Calculated properties

When Rb4Ce3SmS8 (space group R-3m) is calculated with r²SCAN+rVV10, the formation energy from the elements is -2.1 eV/atom.
When Cs2SnAs2 (space group Ibam) is calculated with HSE, the calculated electronic band gap is 1.7 eV.
We ran r²SCAN on HfTiGe2Sb2 (space group P4mm) and found that its Drude plasma frequency is 4.19 eV, its rms band velocity at the Fermi level is 6.10 ×10⁵ m/s, its ρ·λ is 18.1 ×10⁻¹⁶ Ω m², its minimum plasma frequency is 2.43 eV, its ħω_p (max) is 4.83 eV and its resistivity × MFP along the best axis is 13.8 ×10⁻¹⁶ Ω m².
When K4Ti4OI12 (space group Cm) is calculated with r²SCAN+U+rVV10, the ratio of bulk modulus to shear modulus is 3.19, the speed of sound (longitudinal) is 2.40 km/s, the transverse speed of sound is 1.13 km/s, the mean sound velocity v$_m$ is 1.27 km/s, the Debye characteristic temperature is 114 K and the minimum lattice thermal conductivity is 0.24 W/m·K.
When orthorhombic YZr$_5$Si$_5$O$_{20}$(PO$_4$) (space group #21) is calculated with r²SCAN, the cell volume per atom is 11 A^3/atom.
We ran r²SCAN on tetragonal ordered Sr$_2$MgW$_{0.6}$Mo$_{0.4}$O$_6$ (space group #87) and found that its formation energy from the elements is -3.0 eV/atom.
When tetragonal VCuZn$_2$ (space group #123) is calculated with r²SCAN, the reflectance at 450 nm is 57 %, the reflectance at 550 nm is 56 %, the reflectance at 633 nm is 54 % and the reflectance at 650 nm is 54 %.
We ran r²SCAN+rVV10 shifted to the HSE06 gap on K2ZnSbH (space group P21/m) and found that its RI at 589 nm (almost normal to the bc plane) is 2.54, its n at 589 nm along the indicatrix axis 5° from the crystallographic c axis is 2.69 and its index of refraction along b at a wavelength of 589 nm is 3.56.